First-principles data

Formula; Symmetry; Method; Remark; Energy of mixing from InGa5TeSe5 and InGa5TeS5 in the Cm structure [meV/atom]
InGa₅TeSe₂S₃; Cm, #8; HSE06+D3(BJ); doubtful: it includes the strain energy of another functional's geometry; 4.149